wurtzite CdSe by r2SCAN+rVV10 with the gap of HSE06, with independent particles → largest principal refractive index at 1550 nm 2.51
wurtzite GaAs (P6_3mc) by r2SCAN+rVV10 with the gap of HSE06, with independent particles → largest principal refractive index at 1550 nm 3.28
ZnCuAgSiTe4 (I-4) by r2SCAN with the gap of HSE06, with independent particles → largest principal refractive index at 1550 nm 3.18
cubic ZnS by r2SCAN with the gap of HSE06, with independent particles → largest principal refractive index at 1550 nm 2.30
ordered CdTe0.125Se0.875 (F-43m), gap: G0W0, wavelength: 1550, height: 310 by r2SCAN with the gap of G0W0@r2SCAN, with independent particles → largest principal refractive index at 1550 nm 2.52
AgGaTe2 (I-42d) by r2SCAN+rVV10 with the gap of HSE06, with independent particles → largest principal refractive index at 1550 nm 3.12
AlCuGeS4 (I-4) by r2SCAN with the gap of HSE06, with independent particles → largest principal refractive index at 1550 nm 2.43
Be2MgTe3 (Cmc2_1) by r2SCAN with the gap of HSE06, with independent particles → largest principal refractive index at 1550 nm 2.52